{"formula": "N diffusion along the coincidence interface of Rh(111) with Si-terminated 3C-SiC(111)", "case": "matched at 4:3 surface cells, rotated by 30°, SiC strained by 0.7% and 0.7%", "xc": "r2SCAN", "remark": "this method missed its lab check; an idealized interface", "migration activation energy E_m of the N interstitial along [-101] [eV]": 1.72, "migration activation energy E_m of the N interstitial along [1-21] [eV]": 1.72}